First-principles data

α-Pt2Si, under biaxial strain of +3% in the (001) plane | PBEsol | ε_⊥ (normal to the (001) plane) -6.029 %